crystal & symmetry & case & functional & remark & result \\
\hline
Al6BAs7 & R3m, no. 160 & neutral V_B defect, calculated in a cell of 56 atoms & hybrid DFT (HSE06) & - & net magnetic moment of the simulation cell (spin only) 1 μ_B; max. atomic spin moment m_s 0.074 μ_B \\
Ba3Hf2ZrO9 & P-3m1, no. 164 & neutral V_Ba defect (site 1 of 2), calculated in a cell of 45 atoms & DFT (PBEsol) & - & net magnetic moment of the simulation cell (spin only) 1.992 μ_B; max. atomic spin moment m_s 0.099 μ_B \\
Al6P2AsSb3 & P3m1 & Sn substituting for Sb (site 1 of 3), 1 in 12 & SOGGA & doubtful: the moment doesn't fit the electron count, so bands are partly filled on this k-mesh & net magnetic moment of the simulation cell (spin only) 0.558 μ_B; max. atomic spin moment m_s 0.106 μ_B \\
Ga3SiCN3 & Pm & neutral C vacancy, 32-atom cell & DFT (r2SCAN) & - & net magnetic moment of the simulation cell (spin only) 2 μ_B; max. atomic spin moment m_s 0.103 μ_B \\
Ba2Fe2OS2F2 & I4/mmm, no. 139 & neutral V_S defect, calculated in a cell of 36 atoms & hybrid DFT (HSE06) & - & net magnetic moment of the simulation cell (spin only) 30 μ_B; max. atomic spin moment m_s 3.442 μ_B \\
Sc4CoNi3 & P4/mmm & Al substituting for Ni (site 2 of 2), 1 in 12 & DFT (PBEsol) & doubtful & net magnetic moment of the simulation cell (spin only) 1.19 μ_B \\
CsLiCl2 & P4/nmm, no. 129 & Te_Cl defect (6-fold site), sublattice concentration 1/16 & DFT (r2SCAN) & - & net magnetic moment of the simulation cell (spin only) 1 μ_B; max. atomic spin moment m_s 0.519 μ_B \\
SrPdF6 & R-3 & neutral H interstitial, 32-atom cell & r2SCAN+D3(BJ)-ATM & - & net magnetic moment of the simulation cell (spin only) 1 μ_B; max. atomic spin moment m_s 0.652 μ_B \\
CaIn2TiO6 & R3 & neutral Ca vacancy, 40-atom cell & DFT (PBEsol) & - & net magnetic moment of the simulation cell (spin only) 2 μ_B; max. atomic spin moment m_s 0.321 μ_B \\
Hg4STe3 & P-4m2, no. 115 & Sb_Te defect (site 2 of 2), 8.33% Sb-doped & r2SCAN+rVV10 & doubtful: the moment doesn't fit the electron count, so bands are partly filled on this k-mesh & net magnetic moment of the simulation cell (spin only) 0.748 μ_B; max. atomic spin moment m_s 0.127 μ_B \\
La2TaNbO8 & P2, no. 3 & P_O defect (site 1 of 4), 12.5% P-doped & PBEsol+SOC & - & net magnetic moment of the simulation cell (spin only) 0.999 μ_B; max. atomic spin moment m_s 0.272 μ_B; maximum on-site orbital magnetic moment (absolute value) 0.001 μ_B \\
Cd3Hg3SeTe5 & P3m1, no. 156 & neutral V_Cd defect (site 2 of 3), calculated in a cell of 36 atoms & DFT (r2SCAN) & doubtful: the moment doesn't fit the electron count, so bands are partly filled on this k-mesh & net magnetic moment of the simulation cell (spin only) 0.879 μ_B; max. atomic spin moment m_s 0.111 μ_B \\
Sr2GeO4 & P21/c, no. 14 & Nb_Ge defect, sublattice concentration 1/4 & DFT (LDA) & - & net magnetic moment of the simulation cell (spin only) 0.917 μ_B; max. atomic spin moment m_s 0.485 μ_B \\
Na3GaF6 & R-3 & Ge substituting for Ga, 1 in 4 & r2SCAN+rVV10 & - & net magnetic moment of the simulation cell (spin only) 1 μ_B; max. atomic spin moment m_s 0.254 μ_B \\
monoclinic ZnAs2 & - & Mn_Zn defect (site 1 of 2), sublattice concentration 1/8 & DFT (r2SCAN) & - & net magnetic moment of the simulation cell (spin only) 5 μ_B; max. atomic spin moment m_s 4.217 μ_B \\
Cd4Zn4S7Se & P3m1, no. 156 & In_Zn defect (site 3 of 4), sublattice concentration 1/12 & MS1 & doubtful: the moment doesn't fit the electron count, so bands are partly filled on this k-mesh & net magnetic moment of the simulation cell (spin only) 0.875 μ_B; max. atomic spin moment m_s 0.276 μ_B \\